Computed values

Q: What does rev-vdW-DF2//r²SCAN+rVV10 give for the reaction MoOF4 → MoOF3* + F* on bare Ru(0001) (1.01 nm² cell) (remark: r2SCAN+rVV10 missed its lab check on barriers; a higher saddle may lie on the way; the adsorbed molecule has a nearly broken bond)?
A: The activation barrier (from the adsorbed state) is 0.16 eV.

Task: estimate the DFT-PBEsol result for perovskite SrTiO3 with 1 Zr for Ti in 4 formula units ((001) film clamped to the lattice of LaNiO3, space group P4, pseudocubic axes a ≤ b) (remark: not checked against measurements; for one orientation of the dopants; omits the quantum motion that keeps real SrTiO3 non-polar; includes local shifts around the defects).
Answer: mean polar displacement of Ti along a 0.000 Å, mean polar displacement of Ti along b 0.000 Å and mean polar displacement of Ti along c 0.143 Å

Q: What does PBE0-D3(BJ)//ωB97X-D3(BJ) give for the reaction GaH(OH)2(g) + e⁻ → Ga(OH)2⁺(g) + H(g) + 2e⁻ (remark: not checked against measurements)?
A: The thermochemical threshold energy at 0 K is 11.03 eV.

Task: estimate the DFT-HSE06 result for a fluorine interstitial defect in bixbyite In2O3 (space group Ia-3, No. 206) (charge 0, spin 1/2, about C1 symmetry, nucleus: In with 6 O at 2.10 to 2.23 Å, 2.11 Å from the atom with the most spin).
Answer: quadrupole coupling eQVzz/h of ¹¹⁵In 145 MHz, field-gradient asymmetry η 0.71, net spin on the atom (in its Voronoi cell) -0.005 electrons, net s spin on the atom (in its PAW sphere) -0.005 electrons, net p spin on the atom (in its PAW sphere) -0.006 electrons and net d spin on the atom (in its PAW sphere) 0.001 electrons

Task: estimate the RPBE//rev-vdW-DF2 result for the elementary step cyclo[CCCHCHCHCH]* → cyclo[CCCCHCHCH]* + H* on the Ir(211) surface.
Answer: activation barrier from the adsorbed reactant 1.20 eV

Task: estimate the r²SCAN+rVV10 result for the reaction SiMe3(NEt2) → C7H18NSi* + H* (by C-H scission, with the H going to the surface's N; SiMe3(NEt2) = (diethylamino)trimethylsilane) on bare TiN(100) slab (lateral cell area: 1.16 nm²).
Answer: H-N distance at the transition state (a bond that the reaction forms) 1.25 Å, C-H distance at the transition state (a bond that the reaction breaks) 1.54 Å and lower bound on the transition state's imaginary frequency 1209 cm-1

Task: estimate the r²SCAN+rVV10 result for the reaction HCl(g) → HCl(surface, split or whole) on restructured a-Si3N4 with NH2 and NH groups after adsorption of 5.2 HCl molecules per nm² (lateral cell area of 1.16 nm²) (remark: not checked against measurements; a rebuilt layer, which a real surface needn't reach; its edge-sharing tetrahedra may be unusually reactive; one patch of a glass that a learned potential made).
Answer: mean reaction energy (from zero up to this coverage) -1.50 eV and mean reaction energy (from 3.4 per nm² up to this coverage) -1.12 eV

Q: What does r²SCAN+rVV10 give for Al-substituted Pbca Hf0.5Zr0.5O2 (antipolar orthorhombic), Al/(all cations) = 6.25%, compensating O vacancy site fraction = 1.56% (zero stress, one Hf15Zr15Al2O63 special quasirandom structure (SQS))?
A: The effective coordination number of O is 3.3 and the mean bond length of O is 2.117 Å.

Q: What does DFT (LDA) give for wurtzite Al0.67Sc0.33N co-doped with Be on 2.08% of cation sites and O on 2.08% of anion sites (zero stress, one Al31Sc16BeN47O special quasirandom structure (SQS)) (remark: the same calculation in r2SCAN+rVV10 missed its lab check)?
A: The optical permittivity perpendicular to c is 5.32 and the optical permittivity along c is 5.63.

Q: What does r²SCAN+rVV10 give for substitutional Al_Hf defect at the (110) 180° domain wall of Pca2_1 Hf0.5Zr0.5O2 (with the tetragonal pattern reversed and the polar layers in register, cations ordered in planes that alternate along c, charge -1, defect at (0, 0, 0) of the non-polar parent's cell, one defect per 74 Å² of wall) (remark: not checked against measurements; uncorrected for its images' field, which can attract the wall)?
A: The binding energy to the wall (positive if they attract) is 0.085 eV and the size of its energy difference between the two domains is 0.000 eV.

Task: estimate the DFT-PBEsol result for Cu at the Σ3 (112)[1-10] symmetric tilt grain boundary in bcc Mo (one solute atom per 0.73 nm²) (remark: only its sign in r2SCAN was checked against measurements).
Answer: Rice-Wang change in the work of separation per solute atom (negative if embrittling) (solute at its most stable site on either fracture surface) -0.81 eV

Task: estimate the ωB97X-D3(BJ) result for the reactant complex of the gas-phase protolysis TaBr5 + HCOOH → Ta(HCOO)Br4 + HBr (singlet).
Answer: entropy at 298 K and 1 bar relative to the separated reactants -159.2 J/(mol K) and total Hirshfeld charge on the first reactant's atoms -0.20 e